a hydrogen-like model (on r²SCAN+rVV10's band mass) run on Cd4BeTe5 [I-4, No. 82], Li atom occupying a Be lattice site (Li_{Be}) (remark: a hydrogen-like estimate) finished: defect's acceptor level, above the valence-band top = 0.06 eV, defect's deepest level, from the nearer band edge = 0.06 eV
a hydrogen-like model (on r²SCAN's band mass) run on ordered CuInSe0.5S1.5 [C2, No. 5], P atom occupying a S lattice site (P_{S}) (remark: a hydrogen-like estimate) finished: defect's acceptor level, above the valence-band top = 0.05 eV, defect's deepest level, from the nearer band edge = 0.05 eV
r²SCAN+rVV10, against HSE06's band edges run on ordered CdSe0.8S0.2 [P3m1, No. 156], As atom occupying a S lattice site (As_{S}) finished: defect's acceptor level, above the valence-band top = 0.58 eV, defect's deepest level, from the nearer band edge = 0.58 eV, peak of the defect's emission = 0.62 eV, defect's classical barrier to capture = 0.26 eV
r²SCAN+rVV10, against HSE06's band edges run on Ga3AsTe2Se [Cm, No. 8], Si atom occupying an As lattice site (Si_{As}) finished: defect's acceptor level, above the valence-band top = 0.14 eV, defect's deepest level, from the nearer band edge = 0.14 eV
r²SCAN, against HSE06's band edges run on Zn2SiO4 (zinc orthosilicate) [R-3, No. 148], B atom occupying a Si lattice site (B_{Si}) finished: defect's acceptor level, above the valence-band top = 2.12 eV, defect's deepest level, from the nearer band edge = 2.12 eV, peak of the defect's emission = 1.69 eV, defect's classical barrier to capture = 0.70 eV
r²SCAN, against HSE06's band edges run on ZnBe3Se4 [P-43m, No. 215], Na atom occupying a Zn lattice site (Na_{Zn}) finished: defect's acceptor level, above the valence-band top = 0.73 eV, defect's deepest level, from the nearer band edge = 0.73 eV
r²SCAN+rVV10, against HSE06's band edges run on Mg2CdZn2Te5 [I-4m2], As on Te's site finished: defect's acceptor level, above the valence-band top = 0.52 eV, defect's deepest level, from the nearer band edge = 0.52 eV
r²SCAN, against HSE06's band edges run on beta-gallium sesquiselenide [Cc, No. 9], Ni atom occupying a Ga lattice site (Ni_{Ga}) finished: defect's acceptor level, above the valence-band top = 0.66 eV, defect's deepest level, from the nearer band edge = 0.66 eV, peak of the defect's emission = 1.17 eV, defect's classical barrier to capture = 1.21 eV
r²SCAN, against HSE06's band edges run on Zn3BeS4 [R3m], O on S's site finished: defect's acceptor level, above the valence-band top = 3.59 eV, defect's deepest level, from the nearer band edge = 0.24 eV
r²SCAN, against HSE06's band edges run on CdGaON [Pca21, No. 29], Li atom occupying a Cd lattice site (Li_{Cd}) finished: defect's acceptor level, above the valence-band top = 0.83 eV, defect's deepest level, from the nearer band edge = 0.82 eV
r²SCAN, against HSE06's band edges run on Bi4O4Se3 [Amm2], In on Bi's site finished: defect's acceptor level, above the valence-band top = 1.08 eV, defect's deepest level, from the nearer band edge = 0.15 eV, peak of the defect's emission = 0.15 eV, defect's classical barrier to capture = 0.01 eV
r²SCAN+rVV10, against HSE06's band edges run on ordered In0.125Ga0.875Sb [F-43m, No. 216], Fe atom occupying a Ga lattice site (Fe_{Ga}) finished: defect's acceptor level, above the valence-band top = 0.24 eV, defect's deepest level, from the nearer band edge = 0.24 eV